Calculated properties

At the r²SCAN level, La3ZnSi (space group P-1) shows an elastic stiffness constant C44 of 16.9 GPa, an elastic stiffness constant C55 of 18.1 GPa, an elastic stiffness constant C66 of 17.4 GPa, an elastic stiffness constant C14 of 5.6 GPa, an elastic stiffness constant C15 of 2.1 GPa and an elastic stiffness constant C16 of -3.4 GPa.
According to r²SCAN, SrZnB2O5 (space group C2) has an elastic stiffness constant C46 of 6.5 GPa.
At the r2SCAN+rVV10 level, C4H9N4Sb (space group P-1) shows an elastic stiffness constant C44 of 8.8 GPa, an elastic stiffness constant C55 of 6.2 GPa, an elastic stiffness constant C66 of 10.1 GPa, an elastic stiffness constant C14 of 0.6 GPa, an elastic stiffness constant C15 of 0.0 GPa and an elastic stiffness constant C16 of -4.6 GPa.
According to r2SCAN+rVV10, Sb2S6O21 (space group #2) has an elastic stiffness constant C11 of 66.7 GPa, an elastic stiffness constant C12 of 17.3 GPa, an elastic stiffness constant C13 of 15.9 GPa, an elastic stiffness constant C22 of 45.0 GPa, an elastic stiffness constant C23 of 19.1 GPa and an elastic stiffness constant C33 of 33.0 GPa.
According to r2SCAN+rVV10, MgHgSn2P4 (space group #82) has an elastic stiffness constant C16 of -1.0 GPa.
According to r²SCAN, K2Si4O9 (space group P-1) has an elastic stiffness constant C44 of 17.0 GPa, an elastic stiffness constant C55 of 17.8 GPa, an elastic stiffness constant C66 of 16.7 GPa, an elastic stiffness constant C14 of 1.6 GPa, an elastic stiffness constant C15 of 1.9 GPa and an elastic stiffness constant C16 of -1.0 GPa.
At the r²SCAN level, LaZn4Ga2 (space group #65) shows an elastic stiffness constant C11 of 138 GPa, an elastic stiffness constant C12 of 66.8 GPa, an elastic stiffness constant C13 of 38.9 GPa, an elastic stiffness constant C22 of 109 GPa, an elastic stiffness constant C23 of 63.2 GPa and an elastic stiffness constant C33 of 141 GPa.
At the r²SCAN level, CaRh4In3 (space group #123) shows an elastic stiffness constant C11 of 239 GPa, an elastic stiffness constant C12 of 84.1 GPa, an elastic stiffness constant C13 of 99.6 GPa, an elastic stiffness constant C33 of 214 GPa, an elastic stiffness constant C44 of 73.3 GPa and an elastic stiffness constant C66 of 62.5 GPa.